{"compound": "atomic H adsorbed on bare α-Al2O3(1-102)", "system": "coverage 0.82 per nm²", "method": "r2SCAN+rVV10", "minimum H-O distance between adsorbate H and surface O [Å]": 0.99}
{"compound": "formation of [Cr(SO4)(H2O)5]⁺ and H2O from [Cr(H2O)6]³⁺ and SO4²⁻ in aqueous solution", "system": "ligand, in any protonation state: sulfate", "method": "PBE0-D3(BJ)/SMD//B3LYP-D4 with no outer waters", "remark": "the same calculation in ωB97M-V/SMD missed its lab check; the method's mean absolute error on like measurements is 8.8 log units", "log K for binding at 25 °C": 20.3}
{"compound": "amorphous In-Ga-Zn oxide (In:Ga:Zn = 2:1:1)", "system": "O atom (bonded to 1 In, 1 Ga and 1 Zn; 3.01 Å from the defect) at an O vacancy holding one H (charge -1; as H on metal; the missing O was bonded to 1 Ga and 2 Zn; nearest metals Zn at 1.6 Å, Ga at 1.6 Å, Zn at 2.2 Å, Zn at 2.6 Å and In at 3.3 Å)", "method": "LAK on r2SCAN geometries", "remark": "such values missed their lab check; a learned potential made the glass; the structure isn't a minimum in HSE06; it may ionize in a larger cell; metals trap two of the electrons, and in HSE06 such forms are almost never as stable as charge +1", "¹⁷O NMR quadrupolar coupling parameter C_Q [MHz]": 3.78}
{"compound": "gas-phase reaction AlH2(MeCp) → AlH + MeCpH", "system": "MeCpH: 1-methylcyclopentadiene", "method": "optB88-vdW//PBE0-D3(BJ)", "remark": "not checked against measurements", "reaction enthalpy at 298 K [kJ/mol]": 190.0}
{"compound": "OH⁻ formation via the gas-phase ion-pair process Pb(OH) + e → OH⁻ + Pb⁺ + e", "method": "ωB97M-V//ωB97X-D3(BJ)", "remark": "not checked against measurements", "0 K thermochemical threshold energy [eV]": 8.05}
{"compound": "inward diffusion of O at the Si-terminated C54-TiSi2(111) surface", "system": "axes a < b < c, the most weakly bound atom of an adsorbed layer of 10.3 O atoms/nm² (7 per cell), with the others left on the surface, from its most stable site on the surface to that up to 2.15 Å deep", "method": "r2SCAN+rVV10 + harmonic transition-state theory on rescaled rev-vdW-DF2 geometries and vibrations", "remark": "not checked against measurements; the clean surface is partly reconstructed; metastable, as a structure with one of the layer's atoms under the surface lies lower", "rate constant at 200 °C expressed as log₁₀(k/s⁻¹)": -19.1, "rate constant at 300 °C expressed as log₁₀(k/s⁻¹)": -13.6, "rate constant at 400 °C expressed as log₁₀(k/s⁻¹)": -9.7}
{"compound": "the reaction Mo(CH2CHCH2)Cp(CO)2* → Mo(CH2CHCH2)Cp(CO)* + CO* on Mo(110) precovered with 1.1 (Cp) per nm²", "system": "1.75 nm² cell", "method": "optB88-vdW//rev-vdW-DF2", "remark": "the same calculation in rev-vdW-DF2 missed its lab check on clean surfaces' barriers; it may split as it lands", "activation energy from the adsorbed reactant [eV]": 0.30}
{"compound": "otherwise Cl-covered Si(001)-2×1", "system": "reaction SiCl2(g) → SiCl2* (addition to dangling bonds; the Si atom bridges the two sites) at the two atoms of one dimer (bare Si and bare Si), 2.36 nm² cell", "method": "rev-vdW-DF2//r2SCAN+rVV10", "remark": "r2SCAN+rVV10 missed its lab check on barriers; a barrierless path may exist; a lower path may exist; the saddle may be that of another motion", "energy barrier measured from the adsorbed state [eV]": 0.15, "apparent barrier referenced to separated reactants [eV]": -1.27, "reverse barrier [eV]": 0.87}
{"compound": "hydrogen–germanium neutral-atom pair in isolation", "system": "lowest electronic state found, head-on collision, by centre-of-mass energy", "method": "scalar-relativistic PBE0", "remark": "not checked against measurements", "classical turning point at 1 eV [Å]": 1.091, "classical turning point at 3 eV [Å]": 1.018, "classical turning point at 10 eV [Å]": 0.867, "classical turning point at 30 eV [Å]": 0.672, "classical turning point at 100 eV [Å]": 0.444, "classical turning point at 300 eV [Å]": 0.2886}
{"compound": "unsupported 8-cation-layer (101) slab cleaved from ferroelectric o-Hf0.5Zr0.5O2 (Pca21)", "system": "polar axis c, Hf and Zr in alternate planes, with 1 H2O taken up on each face and 1 × (H⁺ taken off on the positive face and H⁺ added on the negative face) per 37 Å² cell", "method": "r2SCAN+rVV10", "remark": "not checked against measurements", "average metal–oxygen bond distance for O bonded to 2 cations at the positively poled surface [Å]": 2.02, "average q_Bader of O bound to 2 cations (P+ face) [e]": -1.28, "average metal–oxygen bond distance for O bonded to 3 cations at the positively poled surface [Å]": 2.17, "average q_Bader of O bound to 3 cations (P+ face) [e]": -1.33, "average cation–OH bond length for 2-fold coordinated OH on the positive polar surface [Å]": 2.22, "average Bader charge q_B of OH bridging 2 cations on the positively polarised face [e]": -0.70}
{"compound": "amorphous ternary oxide containing indium and zinc in a mole ratio of 1 to 1", "system": "In atom (with a share of the trapped electrons; neighbours O at 2.15, 2.19 and 2.26 Å; nearest metal In at 2.97 Å; 1.96 Å from the defect) at an O vacancy (charge 0; the missing O was bonded to 3 In and 1 Zn; nearest metals In at 2.0 Å, In at 2.4 Å, Zn at 2.6 Å, In at 2.8 Å and Zn at 3.4 Å)", "method": "r2SCAN", "remark": "not checked against measurements; a learned potential made the glass; with the core hole its sign may differ", "In 1s XPS binding energy shift (initial-state approximation) referenced to the mean of all In sites in the defect-free film [eV]": 0.54, "In 1s binding energy shift in the initial-state approximation, relative to the same atom without the defect [eV]": 0.02}
{"compound": "lithium–sodium neutral-atom pair in isolation", "system": "lowest electronic state found, spin-unrestricted", "method": "scalar-relativistic CCSD(T)", "remark": "unlike r2SCAN's", "difference between the numbers of majority- and minority-spin electrons at 0.07 Å": 0.00, "difference between the numbers of majority- and minority-spin electrons at 0.2 Å": 0.00, "difference between the numbers of majority- and minority-spin electrons at 0.25 Å": 0.00, "difference between the numbers of majority- and minority-spin electrons at 0.3 Å": 0.00, "difference between the numbers of majority- and minority-spin electrons at 0.35 Å": 0.00, "difference between the numbers of majority- and minority-spin electrons at 0.4 Å": 0.00}
{"compound": "Ir(cyclo[C(CH2)CHCHCHCH])(cod) adsorbed on Ir(211)", "system": "cod: 1,5-cyclooctadiene", "method": "rev-vdW-DF2", "Bader net charge Q_ads [e]": -0.11, "work function change upon adsorption at one adsorbate per 1.82 nm² [eV]": -1.12, "wavenumber of the stiffest harmonic adsorbate mode [cm^-1]": 3123}
{"compound": "the second intermediate in the aqueous cleavage of the Si-O bond of Si(OH)F2-OSiH3 (a cluster model of SiO2) by NH3", "system": "3 further explicit waters, etchant at 1 mol/L, associative path; at this point: adduct", "method": "B3LYP-D4/C-PCM", "Si-O bond distance (bond to the leaving group) [Å]": 1.704, "new Si–N bond length [Å]": 1.959, "bond angle between the newly attached and departing groups [°]": 88}
{"compound": "a free-standing (010) film of 6 cation layers cut from polar orthorhombic (Pca21) HfO2", "system": "polar axis c, with 2 NH3 taken up on each face per 26 Å² cell", "method": "r2SCAN+rVV10", "remark": "not checked against measurements", "average Bader charge per cation in cation layer 1 from each surface, both sides averaged [e]": 2.63, "average Bader charge per cation in cation layer 2 from each surface, both sides averaged [e]": 2.66, "average Bader charge per cation in cation layer 3 from each surface, both sides averaged [e]": 2.66}
{"compound": "monoclinic (P21/c) ZrO2 with In on 12.5% of the cation sites and Ta on 12.5% of the cation sites", "system": "stress-free, one quasi-random Zr24In4Ta4O64 cell", "method": "LDA", "remark": "not checked against measurements", "energy difference from the polar Pca2_1 phase, E − E(Pca2_1) [meV per formula unit]": -28.9}
{"compound": "Al adatom on AuAl(10-1) (P21/m, Al/Au termination)", "system": "ideal cut, lowest-energy termination, cell with β = 92°", "method": "r2SCAN + transition-state theory with r2SCAN vibrations", "remark": "this method missed its lab check on pure metals' adatoms; may depend on the cell's size; this ideal face wouldn't be stable in equilibrium", "base-10 logarithm of the defect diffusion coefficient (cm²/s) parallel to [010] at 300 °C": -3.7}
{"compound": "dissociative ionization of gaseous Sc(SiH3)Cl2 by electron impact to give rearranged Sc(SiH3)Cl⁺, neutral Cl and 2 outgoing electrons", "method": "B2GP-PLYP-D3(BJ)//ωB97X-D3(BJ)", "remark": "not checked against measurements", "0 K thermochemical threshold energy [eV]": 11.86}
{"compound": "InGaZnO4 in the amorphous state", "system": "In atom (bonded to 6 O; 2.52 Å from the defect) at an O vacancy holding two H (charge +2; as one H on metal and a hydroxyl; the missing O was bonded to 3 In and 1 Zn; nearest metals Zn at 1.7 Å, In at 2.2 Å, In at 2.3 Å, In at 2.5 Å and Zn at 3.0 Å)", "method": "LAK on r2SCAN geometries", "remark": "such values missed their lab check, which had only other elements; a learned potential made the glass", "quadrupole coupling constant C_Q of ¹¹⁵In [MHz]": -215}
{"compound": "4H-SiC", "space_group": "P63mc", "system": "In on Si's site, in its lowest form at each charge", "method": "HSE06", "remark": "not checked against measurements", "P_min (q = 0), lowest principal value of the elastic dipole tensor P_ij (P > 0 for expansion) [eV]": 10.0, "intermediate eigenvalue of the elastic dipole tensor in charge state 0 (positive for lattice expansion) [eV]": 17.1, "P_1 in the 0 charge state (elastic dipole principal values ordered P_1 ≥ P_2 ≥ P_3, positive for dilatation of the crystal) [eV]": 17.5}
{"compound": "first intermediate in the aqueous cleavage of the Si-O bond of Si(OH)2-O in the ring Si(OH)2O(Si(OH)2O)3 (a cluster model of SiO2) by acid hydrolysis with H3O⁺", "system": "3 further explicit waters, etchant at 1 mol/L, associative path; at this point: adduct", "method": "ωB97M-V/SMD//B3LYP-D4", "Si-O Wiberg bond order (bond to the leaving group)": 0.69, "IAO charge on the central Si atom [e]": 1.90, "IAO-derived partial atomic charge on the O being displaced [e]": -1.02}
{"compound": "breakup of surface-bound CH3OH into adsorbed CH3 and OH fragments on the (111) face of rhodium already carrying 6.0 CO per square nanometer", "system": "1.01 nm² cell", "method": "harmonic transition-state theory on optB88-vdW//rev-vdW-DF2", "remark": "the same calculation in rev-vdW-DF2 missed its lab check on clean surfaces' barriers", "log10 k_fwd (s⁻¹) at 200 °C": -4.0, "log10 k_fwd (s⁻¹) at 300 °C": -1.1, "log10 k_fwd (s⁻¹) at 400 °C": 0.9, "common logarithm of the rate constant of the back reaction in s⁻¹ per site, at 300 °C and unit coverages": -0.5, "decadic logarithm of the reactive sticking coefficient at 300 °C in the absence of blocking by the layer": -8.5}
{"compound": "gas-phase reaction ZnCl2 + H2S → ZnCl(SH) + HCl", "method": "transition-state theory on CCSD(T)//PBE0-D3(BJ)", "remark": "not checked against measurements; the barrier from the reactants' complex may be much higher", "common logarithm of the pseudo-unimolecular rate constant in s⁻¹ at 200 °C with the co-reactant at 100 Pa": 0.1, "common logarithm of the pseudo-unimolecular rate constant in s⁻¹ at 300 °C with the co-reactant at 100 Pa": 0.7, "common logarithm of the pseudo-unimolecular rate constant in s⁻¹ at 400 °C with the co-reactant at 100 Pa": 1.2}
{"compound": "gas-phase reaction SiCl2(OH)2 → SiCl(OH)2 + Cl", "method": "PBE0-D3(BJ)", "ΔH_diss(298 K) of the bond [kJ/mol]": 468.5, "entropy change of the reaction at 298 K and 1 bar [J/(mol K)]": 146}